Computed values

Co₂FeRh (space group I4̄m2, no. 119) / PET-OMat-S (machine-learned potential) / lowest ω_opt(Γ) (< 0 if imaginary) 138.3 1/cm
InPd (space group C2/m, no. 12), (100)-oriented surface, 6.6 Å thick / GGA-PBEsol / WF 4.29 eV
Co₃Ir₄Ru (space group P4/mmm, no. 123) / PET-OMat-S (machine-learned potential) / elastic stiffness c44 204.0 GPa / ν (Hill average) 0.229 / speed of sound (longitudinal, polycrystalline) 5.323 km/s / speed of sound (shear waves, polycrystal) 3.157 km/s / Debye temperature (elastic) 442.2 K
CoNiRu (space group Pmm2, no. 25) / GGA-PBEsol / lattice parameter a 2.573 Å / b 3.556 Å / lattice constant c 7.528 Å / density ρ 10.54 g/cm³ / avg. NN distance rNN 2.429 Å / mean nearest-neighbour (NN) distance of nickel for a coordination number of 12 2.522 Å
Au₄GeSr₅ (space group P4/mmm, no. 123) / GGA-PBEsol / volume per atom 26.7 A^3/atom
Ba₂H₂S (space group P3̄m1, no. 164), antimony on the sulfur site, site fraction 1/6 / DFT-LDA (remark: doubtful: the moment doesn't fit the electron count, so bands are partly filled on this k-mesh) / net spin magnetisation per cell 0.782 μB / largest single-site spin moment (m_max) 0.211 μB
PuRh₃ (space group Pm3̄m, no. 221), neutral missing plutonium atom, 32-atom cell, Pu-rich growth conditions / vdW-DF2 (remark: doubtful: it includes the strain energy of another functional's geometry) / energy of formation -8.81 eV
Au₄Cu₄Ge (space group I4/mmm, no. 139), (001)-oriented surface, 5.7 Å thick / HISS / theoretical electronic band gap 0.00 eV
Mg₂RaS₃ (space group Immm, no. 71), (010)-oriented surface, 10.4 Å thick / HSE / IP 5.49 eV
NiPt₈ (space group I4/mmm, no. 139), (001)-oriented surface, 3.9 Å thick / r²SCAN / WF 5.71 eV
Au₂CuNi₃Sn₆ (space group P3̄m1, no. 164) / HSE / theoretical electronic band gap 0.00 eV
rutile HfO₂ (space group P4₂/mnm, no. 136), (001)-oriented surface, 4.8 Å thick / LAK / theoretical direct band gap 2.855 eV; vs expt.: bulk HfO2 (phase not stated): smallest direct gap 5.9 eV
Pt4Zn3Al (space group Fmmm) / SevenNet-0 (machine-learned potential) / volume per atom 14.8 A^3/atom
Al₂Mo (space group Cmcm, no. 63), (001)-oriented surface, 11.0 Å thick / HISS / theoretical electronic band gap 0.00 eV; vs expt.: bulk Al2Mo (phase not stated): band gap 0 eV (metallic, no gap)
K2TlPO4 (space group Imm2), (100) surface, 5.7 Å film / HSE / IP 4.13 eV
Sc4FeAl3 (space group P4/mmm), (110) surface, 9.1 Å film / SCAN+rVV10 / N(E) within ~0.2 eV of EF 0.559 states/eV per atom / spin polarization around the Fermi energy 2.24 % / largest single-site spin moment (m_max) 2.410 μB
Al₅As₅GaSb (space group P3m1, no. 156), neutral aluminum-on-gallium antisite, 48 atoms per supercell, pure elements as reference / r²SCAN / energy of formation -0.30 eV
IrO₆Sc₂ (space group P4₂/mnm, no. 136), neutral missing oxygen atom (site 1 of 2), 36 atoms per supercell, pure elements as reference / r²SCAN / energy of formation 2.59 eV
rock-salt CTh, (001)-oriented surface, 5.3 Å thick / rMS-RPBEl (remark: doubtful: it includes the strain energy of another functional's geometry) / surface energy γ 0.71 J/m2
Co₆Ge₂Si (space group P6̄2m, no. 189), aluminum on the germanium site, site fraction 1/6 / GGA-PBEsol / substitution energy -0.22 eV
HgMgTe₂ (space group I4̄2d, no. 122), silver on the magnesium site, dopant: Ag, 25% / HSE / theoretical largest spacing between adjacent energy levels near the Fermi level 1.168 eV / theoretical HOMO-LUMO energy gap ΔEHL 0.000 eV
HfSc₂Zn₆ (space group P6/mmm, no. 191), (101̄0)-oriented surface, 12.9 Å thick / r²SCAN / avg. NN distance rNN 2.627 Å / film thickness (nucleus to nucleus) 10.82 Å / separation of the closest pair of atoms 2.461 Å
Au₂CaIn (space group P6₃/mmc, no. 194), (101̄0)-oriented surface, 8.1 Å thick / r²SCAN+SOC (remark: doubtful) / N(E) within ~0.2 eV of EF 0.513 states/eV per atom
AcCFN₂ (space group P2₁/m, no. 11), (010)-oriented surface, 10.3 Å thick / mBEEF / IP 4.87 eV
Ti4Nb4Si5Ge3 (space group Pm), neutral Ge vacancy (site 2 of 3), 32-atom cell / r²SCAN / N(E) within ~0.4 eV of EF 0.600 states/eV per atom
AsH₄NaO₅ (space group P2₁/m, no. 11), molybdenum on the arsenic site, site fraction 1/4 / r²SCAN / net spin magnetisation per cell 1 μB / largest single-site spin moment (m_max) 0.485 μB
FeNb₂V₃ (space group P6₃/mmc, no. 194), (101̄0)-oriented surface, 4.3 Å thick / HSE / N(E) within ~0.2 eV of EF 0.549 states/eV per atom
Al₁₀As₈BiP (space group P4̄, no. 81) / PET-OMat-S+D3(BJ) (machine-learned potential) / volume per atom 23.3 A^3/atom
CaGeSr (space group P31m, no. 157), sodium on the strontium site, site fraction 1/9 / SevenNet-l3i5 (machine-learned potential) / substitution energy 0.83 eV
Ni₄UZn (space group F4̄3m, no. 216), neutral uranium-on-zinc antisite, 24-atom supercell / GGA-PBEsol / N(E) within ~0.4 eV of EF 1.416 states/eV per atom / spin polarization around the Fermi energy 22.15 % / net spin magnetisation per cell 5.04 μB / largest single-site spin moment (m_max) 1.469 μB
Hf₂PSe₂ (space group R3̄m, no. 166) / rVV10 / enthalpy of formation -1.24 eV per atom
C₂InNb₄P (space group P6̄m2, no. 187), chlorine on the phosphorus site, site fraction 1/4 / r²SCAN / lattice parameter a 3.251 Å / lattice constant c 13.00 Å / mean dopant–neighbour distance over the 6 closest atoms 2.645 Å / per-atom volume change ΔV/V0 0.502 %